{"compound": "HgSnS2", "space_group": "P4/mmm", "method": "PBEsol", "formation energy [eV/atom]": -0.28}
{"compound": "SnCdS₂", "space_group": "#187", "method": "MACE-MPA-0 (machine-learned potential)", "remark": "doubtful: it includes the strain energy of another functional's geometry", "formation energy [eV/atom]": -0.29}
{"compound": "In2GaAlO6", "space_group": "P-6m2", "method": "PBE", "formation energy [eV/atom]": -1.96}
{"compound": "Ti₂SrBaO₆", "space_group": "#160", "method": "r²SCAN", "remark": "doubtful: it includes the strain energy of another functional's geometry", "formation energy [eV/atom]": -3.43}